Computed values

crystal; symmetry; case; theory; result
BiLi2Rb4Sb; Amm2, #38; -3% uniaxial strain along [001]; evGW0@PBEsol; theoretical smallest valence-to-conduction band gap at the same k-point 1.387 eV
ordered BaSe0.5Te0.5; P4/mmm, #123; -; DFT (PBEsol); ΔE relative to R-3m 24.44 meV/atom
ZrV2S4Se2; P-3m1; -0.75% biaxial strain in the (0001) plane; r2SCAN+rVV10; lowest optical phonon frequency at Γ (imaginary shown as negative) 27.61 cm^-1
CoIrZrMg; F-43m, #216; -; PBEsol+DMFT; "largest lasting magnetic moment of any d shell in the paramagnetic regime 0.234 μ_B; max. d-shell μ_inst 1.430 μ_B; quasiparticle mass enhancement 1.448"
Pt5PdLa4Ca2; I4/mmm, #139; -; DFT (PBEsol); atomic volume 22.6 Å³ per atom
K3RbN4F2; Cm, #8; -; DFT (r2SCAN); atomic volume 19.1 Å³ per atom
Hg5MgS4Te2; P3m1; -; MACE-MPA-0 (machine-learned potential); formation energy from the elements -0.33 eV per atom
B2NP; R3m, #160; +3% biaxial strain in the (10-10) plane; QSGW; theoretical smallest valence-to-conduction band gap at the same k-point 2.143 eV